Computed values

| crystal | system | method | remark | log10 uptake rate on Cu(111) minus log10 uptake rate on SiOCH at 250 °C |
|---|---|---|---|---|
| bare Cu(111) vs. methylated a-SiO₂ as a SiOCH model (2.8 nm⁻² Si-CH₃, 1.4 nm⁻² OH) | initial uptake of bis(hexafluoroacetylacetonato)copper with no inhibitor, at 10 Pa precursor | transition-state theory on optB88-vdW//r2SCAN+rVV10 (no better than guessing on published processes) | r2SCAN+rVV10 missed its lab check on sticking probabilities; first steps on ideal surfaces, not a film's selectivity; one patch of a glass that a learned potential made; the slab may have a lower form; this approach missed its lab check on selectivity; uptake on Cu(111) may be too high | 4.8 |